{"formula": "LiICl2", "sg": "P63/mmc", "xc": "PBEsol+D3(BJ)", "remark": "doubtful: the cell is unstable against strain in DFT", "elastic modulus C11 [GPa]": 36.03, "elastic modulus C12 [GPa]": 12.23, "elastic modulus C13 [GPa]": 16.09, "elastic modulus C33 [GPa]": 117.2, "elastic modulus C44 [GPa]": -11.54}
{"formula": "GaMg2AgTe4", "sg": "I-42m", "xc": "PET-OMat-S (machine-learned potential)", "remark": "without LO-TO splitting", "maximum zone-center phonon frequency (no LO-TO splitting) [cm⁻¹]": 250}
{"formula": "ordered Hf0.5Zr0.5O2", "sg": "Pmn21", "xc": "r2SCAN", "remark": "without LO-TO splitting", "maximum zone-center phonon frequency (no LO-TO splitting) [cm⁻¹]": 698}
{"formula": "NbInO4", "sg": "Cmcm", "xc": "PBEsol", "G_VRH [GPa]": 34.12, "modulus of elasticity (Hill average) [GPa]": 88.20, "isotropic Poisson ratio (VRH)": 0.293, "speed of sound (longitudinal, polycrystalline) [km/s]": 4.781, "polycrystalline shear wave velocity [km/s]": 2.588}
{"formula": "SeF4", "sg": "P21", "case": "at 2 GPa", "xc": "rVV10", "theoretical energy band gap [eV]": 4.48}
{"formula": "SnSrSe2", "sg": "Cm", "xc": "LAK", "electron effective mass [m_0]": 0.28}
{"formula": "WTaCSe2", "sg": "P3m1", "xc": "rVV10", "lowest zone-center optical phonon frequency (negative if imaginary) [cm⁻¹]": 100.2}
{"formula": "ordered CaMgSi0.5Ge0.5", "sg": "Pmc21", "xc": "PBEsol", "atomic volume [Å³ per atom]": 22.5}